Fe1 O6 Os1 Sr1 (#149)
functional: r2SCAN+U
resistivity × MFP, worst axis: 187 ×10⁻¹⁶ Ω m²
transport spin polarisation: -100 %

Ir1 Ti2 Zn1 (#63)
functional: DFT-r2SCAN
resistivity × MFP, worst axis: 23.5 ×10⁻¹⁶ Ω m²

In3 La2 Zn2 (#63)
functional: DFT-r2SCAN
resistivity × MFP, worst axis: 79.6 ×10⁻¹⁶ Ω m²

Ag1 Au6 (#148)
functional: DFT-r2SCAN
resistivity × MFP, worst axis: 10.6 ×10⁻¹⁶ Ω m²

Ge4 La2 Pt1 Rh1 (#38)
functional: DFT-r2SCAN
resistivity × MFP, worst axis: 41.9 ×10⁻¹⁶ Ω m²

La6 Pd1 Rh3 (#11)
functional: DFT-r2SCAN
resistivity × MFP, worst axis: 37.8 ×10⁻¹⁶ Ω m²

Au1 Ir1 Sb4 (#14)
functional: DFT-r2SCAN
resistivity × MFP, worst axis: 71.4 ×10⁻¹⁶ Ω m²

La2 Ni1 P1 (#63)
functional: r2SCAN+rVV10
resistivity × MFP, worst axis: 169 ×10⁻¹⁶ Ω m²

Co3 Cu1 Hf4 (#25)
functional: DFT-r2SCAN
resistivity × MFP, worst axis: 33.2 ×10⁻¹⁶ Ω m²

La4MgZn3 (Pmmm)
functional: DFT-r2SCAN
resistivity × MFP, worst axis: 16.8 ×10⁻¹⁶ Ω m²

CaNi2Cu3 (P6/mmm)
functional: DFT-r2SCAN
resistivity × MFP, worst axis: 13.0 ×10⁻¹⁶ Ω m²

ZrTiSbAs (P-6m2)
functional: DFT-r2SCAN
resistivity × MFP, worst axis: 53.1 ×10⁻¹⁶ Ω m²

In1 Pd3 Sr2 (#166)
functional: DFT-r2SCAN
resistivity × MFP, worst axis: 20.9 ×10⁻¹⁶ Ω m²

Ni1 Ti2 Zn3 (#191)
functional: DFT-r2SCAN
resistivity × MFP, worst axis: 24.9 ×10⁻¹⁶ Ω m²
transport spin polarisation: 13 %

Ge1 Nb5 Sn2 (#140)
functional: DFT-r2SCAN
resistivity × MFP, worst axis: 21.1 ×10⁻¹⁶ Ω m²

Mg1 Pt3 Sr3 (#63)
functional: DFT-r2SCAN
resistivity × MFP, worst axis: 30.1 ×10⁻¹⁶ Ω m²

In1 Mg1 Sn3 (#40)
functional: DFT-r2SCAN
resistivity × MFP, worst axis: 67.7 ×10⁻¹⁶ Ω m²

Sr5YTe6 (C2/m)
functional: r2SCAN+rVV10
resistivity × MFP, worst axis: 55.5 ×10⁻¹⁶ Ω m²

Hf1 Ir2 Pd1 (#123)
functional: DFT-r2SCAN
resistivity × MFP, worst axis: 12.1 ×10⁻¹⁶ Ω m²

CaMg2Au4Ga (R-3m)
functional: DFT-r2SCAN
resistivity × MFP, worst axis: 14.3 ×10⁻¹⁶ Ω m²

Ge1 In1 Mg1 (#189)
functional: DFT-r2SCAN
resistivity × MFP, worst axis: 23.1 ×10⁻¹⁶ Ω m²

Co1 Se3 Sn1 (#11)
functional: r2SCAN+rVV10
resistivity × MFP, worst axis: 125 ×10⁻¹⁶ Ω m²

Al1 Mn8 W3 (#156)
functional: DFT-r2SCAN
resistivity × MFP, worst axis: 36.6 ×10⁻¹⁶ Ω m²

Ni3SiS4 (C2)
functional: DFT-r2SCAN
resistivity × MFP, worst axis: 361 ×10⁻¹⁶ Ω m²